Computed values

Formula & Space group & System & Method & Remark & Result & measured \\
\hline
MgBe$_4$S$_2$Se$_3$ & Imm2, No. 44 & at the lattice parameters of CdBe$_4$S$_2$Se$_3$ & PBE0-1/3 & - & calculated minimum direct band gap 4.848 eV & - \\
rhombohedral Ba$_2$BiSbO$_6$ & - & -2% equibiaxial strain in (0001) & HSE06 & - & calculated energy gap 2.86 eV & - \\
Cs$_2$MgICl$_3$ & Immm, No. 71 & - & PBEsol & - & direction-averaged hole mass m$_h$ (harmonic mean) 1.211 m₀; highest Γ-point phonon frequency of the simulation cell 257.1 cm⁻¹ & - \\
Ag$_2$HgSe$_4$ & I4$_1$/a, No. 88 & - & r2SCAN & - & crystal density 7.340 g/cm3; mean NN distance 2.540 Å; length of lattice vector a 6.495 Å; c 15.71 Å; mean Hg-site bond distance (CN = 8) 3.248 Å & - \\
SbAl$_3$P$_4$ & P3m1, No. 156 & - & PET-OMat-S (machine-learned potential) & without LO-TO splitting & maximum zone-center phonon frequency (no LO-TO splitting) 435 cm⁻¹ & - \\
BaRh$_3$B$_2$ & P6/mmm, No. 191 & - & HSE06 & - & calculated energy gap 0.00 eV & - \\
wurtzite InP & P6$_3$mc, No. 186 & -2.4% equibiaxial strain in (11$\bar{2}$0) & r2SCAN & - & total energy per atom referenced to zero strain 12.13 meV/atom; half-trace of the in-plane stress tensor (compression negative) -3.138 GPa & - \\
CoB & P$\bar{6}$m2, No. 187 & - & HSE06 & - & calculated energy gap 0.00 eV & CoB (Pnma): band gap = 0 eV (a metal, no gap) \\